Computed values

formula & case & method & remark & formation energy from the neutral site as built (charge 0) [eV] \\
\hline
regular Si atom (as a self-trapping site) near the interface of HfO2/SiO2 on Si(001) (model 2) & 1.9 Å into the amorphous SiO2 from interface 1, the upper (001) face of Si against SiO2, at a site bonded to 4 O, Fermi level at the VBM of Si & HISS & one site in one model; not checked against measurements & 0.00 \\